Crystal, Method, Specific resistance [fΩ m²]
pristine Σ9(221) Mo GB, "r2SCAN (CP2K, on a learned potential's structure, transmission mesh ang: 130)", 0.778
Σ13(510) W grain boundary co-doped with C in interstitial position 1 and Si on the open W site, "LDA (SIESTA, on a learned potential's structure, single-ζ, mesh ang: 28, transmission mesh ang: 130)", 1.206
Σ3(112) W GB with P inserted in cavity 1, "r2SCAN (CP2K, on a learned potential's structure, mesh ang: 28, transmission mesh ang: 130)", 1.285
a Σ11(113) grain boundary in Rh with Si for its tight atom, "r2SCAN (our DFT code, on a learned potential's structure, cutoff ev: 600, lead ang: 30, mesh ang: 40, transmission mesh ang: 150)", 0.735
Σ3(111) Mo GB with C inserted in cavity 1, "r2SCAN (our DFT code, on a learned potential's structure, lead ang: 30, mesh ang: 28, transmission mesh ang: 130)", 1.134
Σ3(112) Ir GB with Si inserted in cavity 1, "LDA (SIESTA, on a learned potential's structure, basis: double-ζ polarised, mesh ang: 28, reach ang: 12, transmission mesh ang: 130)", 0.573
Σ19(116) Mo GB (variant 2) with S_i at site 2, "r2SCAN (our DFT code, on a learned potential's structure, lead ang: 27, mesh ang: 28, transmission mesh ang: 130)", 1.192
O-doped Mo Σ5(310) GB (interstitial site 1), "LDA (CP2K, unrelaxed, basis: double-ζ polarised, mesh ang: 24, reach ang: 12, transmission mesh ang: 130)", 0.945